Simulation summary

formula & symmetry & case & method & remark & result \\
\hline
RhV3O9 & P63/mmc & - & DFT-r2SCAN & - & mass density 2.61 g/cm³; decomposition energy (negative if stable) 16 meV/atom; cohesive energy per atom 5.64 eV per atom \\
ordered ZnSe$_{0.5}$S$_{0.5}$ & I-42d & - & DFT-r2SCAN & - & compression modulus 71 GPa \\
dolomite-type MgSn(BO$_3$)$_2$ & - & - & DD-r2SCANH with spin-orbit coupling & - & smallest vertical gap relative to the band gap E$_g$, both from DD-r2SCANH 0.09 eV \\
CsNa$_2$TaP$_8$ & P4/nnc & - & DFT-HSE06 & - & calculated smallest valence-to-conduction band separation at the same k-point 2.80 eV \\
ZnTaSbO$_6$ & P4$_2$nm & - & DFT-r2SCAN & - & electron self-trapping energy 0.23 eV; self-trapped electron level depth 1.25 eV \\
Cs$_2$Ag & P-3m1 & - & r2SCAN+rVV10 & the magnetic order is undecided & magnetic moment per atom 0.16 μB per atom \\
HfVO$_4$ & Cmmm & - & DFT-r2SCAN & - & ΔH$_f$ -3.12 eV per atom \\
YCu$_4$O$_8$ & P-1 & (100) face & DFT-r2SCAN & - & surface energy per unit area 0.10 J m⁻² \\